When Zr3VSi4C8 [P1] is calculated with DFT (r2SCAN) (remark: doubtful: it includes the strain energy of another functional's geometry), the E_form is -0.15 eV/atom.
When CaYB2Se6 [R-3, rhombohedral] is calculated with rSCAN (remark: doubtful: it includes the strain energy of another functional's geometry), the E_form is -0.93 eV/atom.
We ran HSE06+D3(BJ) on HfZr2S2Te3Se [P1, triclinic] (remark: doubtful: it includes the strain energy of another functional's geometry) and found that its E_form is -1.36 eV/atom.
We ran DFT (PBEsol) on strontium cobalt indium oxide (SrCoInO6) [P-31c, trigonal] (remark: doubtful: two programs disagree under PBEsol) and found that its E_form is -1.23 eV/atom.